## NH2/NH-terminated β-Si3N4(0001) (6.0 NH2 nm⁻², 6.0 NH nm⁻²), loss peak (mostly the scissor of NH2 bonded to Si) in the infrared difference spectrum (after less before, reacting groups only, field normal to the surface, 20 cm-1 line width) of the step N-H* + SiHCl3 → N-SiHCl2* + HCl, 1.5 nm² per periodic cell
r2SCAN+rVV10 results
remark: not checked against measurements; the product may have lower forms
infrared (IR) absorption intensity lost per simulation cell, as for one line of the same height: 30 km/mol

## (101)-oriented alpha-cristobalite SiO2 with 4.9 Q3 Si-OH surface sites per nm², loss peak (mostly the O-H stretch of hydrogen-bonded OH bonded to Si) in the infrared difference spectrum (after less before, reacting groups only, field normal to the surface, 20 cm-1 line width) of the step O-Hf(OMe)3* → O-HfH(OMe)2* + H2C=O (earlier: Hf(OMe)4 monomer binds at O-H and loses OMe as MeOH), 1.6 nm² per periodic cell
r2SCAN+rVV10 results
remark: not checked against measurements; the product may have lower forms
infrared (IR) absorption intensity lost per simulation cell, as for one line of the same height: 260 km/mol